Compound & Symmetry & Case & Functional & Remark & Result \\
\hline
Sn3Ge3Se2Te4 & Cm & at 6 GPa & r2SCAN+rVV10 & - & distance from Ge to its farthest first-shell neighbor 2.930 angstrom; relative volume variation -11.25 % \\
Sn2Ge3S2Te3 & Cm & -1% [100] uniaxial strain & HSE06 & doubtful: two programs disagree under PBEsol & distance from Ge to its farthest first-shell neighbor 3.282 angstrom \\